{"compound": "Co2PtSi2", "space_group": "P4/mbm", "system": "(100) face, 9.9 Å film", "method": "PBEsol+SOC", "work function [eV]": 4.91}
{"compound": "GeHf", "space_group": "Cmcm", "system": "(001) face, 9.6 Å film", "method": "r2SCAN+D3(BJ)+SOC", "work function [eV]": 3.62}
{"compound": "AuBiIn2Sn", "space_group": "P3m1", "system": "(11-20) face, 6.8 Å film", "method": "LDA", "work function [eV]": 4.15}
{"compound": "Sc5GeTe4", "space_group": "I4/m", "system": "(100) surface, 13.7 Å film", "method": "r²SCAN", "work function [eV]": 3.19}
{"compound": "AgIn2Sc3", "space_group": "P4/mmm", "system": "(110) face, 9.5 Å film", "method": "HSE", "work function [eV]": 3.87}
{"compound": "Ga2Ru2V3", "space_group": "R-3m", "system": "(10-11) face, 7.2 Å film", "method": "GGA-PBEsol", "work function [eV]": 4.61}
{"compound": "Cu4Pt3", "space_group": "C2/m", "system": "(100) face, 10.4 Å film", "method": "r2SCAN+SOC", "work function [eV]": 4.80}
{"compound": "CuNb3Ru4", "space_group": "I4/mmm", "system": "(100) face, 8.8 Å film", "method": "HSE", "work function [eV]": 4.57}
{"compound": "CuHfInPt", "space_group": "F-43m", "system": "(110) face, 9.1 Å film", "method": "TM", "work function [eV]": 4.31}
{"compound": "Au6ScZr2", "space_group": "C2/m", "system": "(100) face, 8.6 Å film", "method": "r2SCAN+SOC", "work function [eV]": 3.79}
{"compound": "CoLa3", "space_group": "Pnma", "system": "(100) face, 10.4 Å film", "method": "HSE", "work function [eV]": 2.91}
{"compound": "Cu2Ge2Ni3", "space_group": "R-3m", "system": "(10-11) face, 10.1 Å film", "method": "GGA-PBEsol", "work function [eV]": 4.84}
{"compound": "AsSn", "space_group": "I4mm", "system": "(100) face, 7.9 Å film", "method": "GGA-PBEsol", "work function [eV]": 4.54}
{"compound": "ZrAgZn2", "space_group": "Fm-3m", "system": "(110) surface, 4.5 Å film", "method": "GGA-PBEsol", "work function [eV]": 4.18}
{"compound": "Sc4GaGeC2", "space_group": "P-6m2", "system": "(11-20) surface, 8.2 Å film", "method": "r²SCAN", "work function [eV]": 2.93}
{"compound": "Al2Ba3GeSi", "system": "(100)-oriented film, about 11 Å thick (on the ordered crystal's own axes), with Cd for the outermost Al", "method": "GGA-PBEsol", "work function [eV]": 3.00}
{"compound": "MoS5SeTa2", "space_group": "Cm", "system": "atomically thin sheet, 1 layer", "method": "r2SCAN+D3(BJ)", "remark": "doubtful", "work function [eV]": 5.96}
{"compound": "LaIr2Al2", "space_group": "P4/nmm", "system": "(100) surface, 10.7 Å film", "method": "optB88-vdW", "work function [eV]": 4.13}
{"compound": "NiPtTa4", "space_group": "P4/mcc", "system": "(101) face, 7.8 Å film", "method": "BEEF-vdW", "work function [eV]": 4.53}
{"compound": "PtTeY2", "space_group": "R-3m", "system": "(11-20) face, 10.2 Å film", "method": "HSE", "work function [eV]": 3.41}
{"compound": "Ba3Ga2Ge2", "space_group": "Immm", "system": "(010) face, 7.5 Å film", "method": "HSE", "work function [eV]": 3.20}
{"compound": "PdAu3Al", "space_group": "C2/m", "system": "(110) surface, 11.4 Å film", "method": "BEEF-vdW", "work function [eV]": 4.92}
{"compound": "MnTa3", "space_group": "P4/mmm", "system": "(110) face, 6.6 Å film", "method": "HISS+SOC", "work function [eV]": 4.81}
{"compound": "Mg4Zn5Zr", "space_group": "P4/mmm", "system": "(110) face, 6.8 Å film", "method": "GGA-PBEsol", "work function [eV]": 3.98}